According to DFT (LDA), ordered Na0.5Li2.5Sb (P3m1, No. 156) has a directionally averaged hole effective mass (harmonic mean) of 0.447 m0, a Hill-averaged shear modulus GH of 23.47 GPa, a VRH-averaged elastic modulus E of 55.67 GPa, a highest zone-center phonon frequency of the computed cell of 410.4 cm⁻¹, a formation energy referenced to the P63/mmc phases of Na3Sb and Li3Sb of 14.97 meV atom⁻¹ and a ν_VRH of 0.186.
According to DFT (LDA), TiBrCl (P4/nmm, No. 129) (remark: doubtful: the gap is so narrow that the bands may be inverted) has a directionally averaged hole effective mass (harmonic mean) of 1.538 m0.
According to DFT (PBEsol), ordered Mg0.5Cd0.5Al0.5Ga1.5O4 (R3m, No. 160) (remark: doubtful) has a directionally averaged hole effective mass (harmonic mean) of 1.116 m0.
According to DFT (LDA), a freestanding sheet of 1T-SnSSe (3L) has a directionally averaged hole effective mass (harmonic mean) of 0.386 m0.
At the DFT (PBE) level, NaAuCu2Hg2I8 (F222) shows a directionally averaged hole effective mass (harmonic mean) of 0.496 m0 and a formation energy referenced to the P222 phases of AuCuHgI4 and NaCuHgI4 of 5.827 meV atom⁻¹.
At the PBE+D4 level, Ga2TeSe (P-3m1) shows a directionally averaged hole effective mass (harmonic mean) of 0.103 m0.
At the DFT (LDA) level, ordered Sc0.6Al0.2In0.2N (Imm2, No. 44) shows a directionally averaged hole effective mass (harmonic mean) of 0.479 m0.
At the DFT (PBEsol) level, La2InScO6 (R3, No. 146) shows a directionally averaged hole effective mass (harmonic mean) of 1.633 m0.
At the DFT (LDA) level, K2BiSbO6 (R3, No. 146) (remark: doubtful) shows a directionally averaged hole effective mass (harmonic mean) of 4.616 m0.
According to DFT (PBEsol), ordered In0.5AlGa0.5O3 (R3, No. 146) (remark: doubtful) has a directionally averaged hole effective mass (harmonic mean) of 2.012 m0.
According to DFT (PBE), Cs2MnH5F (I4mm) (remark: doubtful) has a directionally averaged hole effective mass (harmonic mean) of 3.189 m0.
According to PBE+D3, a freestanding sheet of ordered InSe0.5S0.5 (P3m1, No. 156) (4L) has a directionally averaged hole effective mass (harmonic mean) of 2.091 m0.
At the RPBE level, ordered ZnS0.75Te0.25 (P3m1, No. 156) shows a directionally averaged hole effective mass (harmonic mean) of 0.294 m0.
According to LAK, Al4AsP2Sb (Cm) (remark: doubtful) has a directionally averaged hole effective mass (harmonic mean) of 0.307 m0.
At the WC level, Na8Ti3SnO12 (C2, No. 5) (remark: doubtful) shows a directionally averaged hole effective mass (harmonic mean) of 1.448 m0.
At the PBE+D3(BJ) level, a freestanding sheet of HfS3 (P2_1/m, No. 11) (1-layer) shows a directionally averaged hole effective mass (harmonic mean) of 0.475 m0.
At the PBE+D3(BJ) level, a freestanding sheet of ordered SnSe1.25S0.75 (Cm, No. 8) (3L) (remark: doubtful) shows a directionally averaged hole effective mass (harmonic mean) of 0.507 m0.
At the r²SCAN+D3(BJ) level, AlGaP2 (Cm) shows a directionally averaged hole effective mass (harmonic mean) of 0.293 m0.
At the DFT (r2SCAN) level, ordered Mg0.5Zn2.5Al2N4 (C2, No. 5) shows a directionally averaged hole effective mass (harmonic mean) of 1.338 m0.
At the revTPSS level, MgSn5O6 (Pm, No. 6) shows a directionally averaged hole effective mass (harmonic mean) of 0.962 m0.
According to DFT (LDA), a freestanding sheet of Al5GaSe3S3 (remark: doubtful) has a directionally averaged hole effective mass (harmonic mean) of 2.895 m0.
At the DFT (PBEsol) level, ordered YAl0.5Ga0.5O3 (R3, No. 146) (remark: doubtful) shows a directionally averaged hole effective mass (harmonic mean) of 1.093 m0.
At the rev-vdW-DF2 level, a freestanding sheet of ordered HfS0.5Se1.5 (Pm, No. 6) (1-layer) shows a directionally averaged hole effective mass (harmonic mean) of 0.186 m0.
According to DFT (PBEsol), ordered Na0.5Li0.5BaPdH3 (P-3m1, No. 164) has a directionally averaged hole effective mass (harmonic mean) of 0.556 m0, a Hill-averaged shear modulus GH of 15.32 GPa, a VRH-averaged elastic modulus E of 40.90 GPa, a highest zone-center phonon frequency of the computed cell of 1552 cm⁻¹ and a ν_VRH of 0.335.